PET-OMat-S (machine-learned potential) run on AuLiAl4 intermetallic (Cccm) finished: lowest zone-center optical phonon frequency (negative if imaginary) = -75.11 cm-1
PBEsol run on Ag2H2OSe (Pm) finished: lowest zone-center optical phonon frequency (negative if imaginary) = 44.79 cm-1
PBEsol+D3 run on trigonal Te, biaxially strained by +3% in the (0001) plane finished: lowest zone-center optical phonon frequency (negative if imaginary) = 78.15 cm-1
CHGNet 0.3.0 (machine-learned potential) run on wurtzite CuH finished: lowest zone-center optical phonon frequency (negative if imaginary) = 62.89 cm-1
PET-MAD-S 1.6 (machine-learned potential) run on ordered Si0.5Ge0.5 (R3m), biaxially strained by -0.5% in the (0001) plane finished: lowest zone-center optical phonon frequency (negative if imaginary) = 98.07 cm-1
SevenNet-0 (machine-learned potential) run on SnSi3O8 (C2) finished: lowest zone-center optical phonon frequency (negative if imaginary) = 66.97 cm-1
PET-MAD-S 1.6 (machine-learned potential) run on ordered In0.5Ga0.5P0.5Sb0.5 (Pmm2) finished: lowest zone-center optical phonon frequency (negative if imaginary) = 64.83 cm-1
MACE-MPA-0 (machine-learned potential) run on VFe3N (vanadium iron nitride) (Pm-3m) finished: lowest zone-center optical phonon frequency (negative if imaginary) = 85.82 cm-1